Calculated properties

* reaction Ir(hfac)(CO)2(g) + 3 CH3OH(g) → Ir(s) + 3/2 C2H2(g) + 7 CO(g) + 2 H2(g) + 6 HF(g), hfac: hexafluoroacetylacetonate: CCSD(T) with measured sublimation enthalpies enthalpy of reaction at 298 K 4.35 eV
* reaction TiCpCl3(g) + 7/2 SiH2Cl2(g) → TiSi2(s) + 3/2 SiCl2(g) + 5/2 C2H2(g) + 7 HCl(g): ωB97M-V with measured sublimation enthalpies and rev-vdW-DF2's formation energy of the solid (remark: this method missed its lab check) enthalpy of reaction at 298 K 12.09 eV